Simulation summary

Calculations on the point defect Re_{Al} in AlN (charge -1, spin 5/2, about C3v symmetry, nucleus: N with 3 Al at 1.84 to 1.85 Å and 1 Re at 2.15 Å, 2.15 Å from the atom with the most spin, mean of 3 alike) with DD-PBE0 on HSE06 geometries yield a ¹⁴N isotropic hyperfine coupling constant of 2.12 MHz, a nitrogen-14 anisotropic hyperfine parameter (A∥ − a)/2 of -0.19 MHz, a ¹⁴N quadrupole coupling constant e²qQ/h of 0.66 MHz and a spin density integrated over the atom's Voronoi cell of 0.204 electrons. Calculations on the gas-phase ligand-exchange reaction HfF₄ + BCl₃ → HfClF₃ + BCl₂F with PW6B95-D3(BJ)//ωB97X-D3(BJ) (remark: not checked against measurements) yield an enthalpy change from reactants to products at 298 K of -40.5 kJ mol⁻¹. Calculations on the aqueous conversion of [MoO(C2H3O2)(OH)2(H2O)2] (distorted octahedral, doublet, ligand bound by 1 carboxyl O) to [MoO(C2H4O2)(OH)3] (trigonal bipyramidal, doublet, ligand bound by 1 carboxyl O, protonated at carboxyl O) (balanced by liquid water; ligand, in any protonation state: acetate) with r²SCAN-D4/SMD//B3LYP-D4 with no outer waters (remark: not checked against measurements) yield a standard-state Gibbs free energy change (25 °C) of -2.4 kJ mol⁻¹. With r²SCAN-D4/SMD//B3LYP-D4, we obtain for the aqueous-phase reaction in which peroxyacetic acid oxidizes the Ge-Ge bond of the germanium model cluster Ge(OH)₂F-GeH₃ (3 further explicit waters, etchant at 1 mol/L, multistep oxidation) (remark: this method missed its lab check) a relative Gibbs energy of the post-reaction complex (25 °C, separated reactants as zero) of -343.4 kJ mol⁻¹.